crystal	space group	system	method	result	observed
Ga2AsSb	R3m	+1.5% uniaxial strain along [0001]	r2SCAN+rVV10	average DOS within approximately ±0.2 eV of the Fermi level 0.015 states/eV per atom	-
β-Sn3N4	P63/m	-	r²SCAN	calculated E_gap 0.57 eV	Sn3N4 (γ, spinel, Fd-3m): band gap 1.6 eV (direct, approximate)